Simulation summary

trigonal ZrSi₂CGe₂ in No. 156; PW91; density of states N(E) averaged over approximately E_F ± 0.2 eV: 0.474 states/eV per atom